Simulation summary

crystal; symmetry; system; theory; calculated Eg^dir [eV]
ordered Ge0.125Si0.875; I-42m; -; GW (G0W0 from PBE); 1.185
Ga5Al3Se6S2; P3m1; +1% biaxial strain in the (0001) plane; HSE06@PBE; 1.564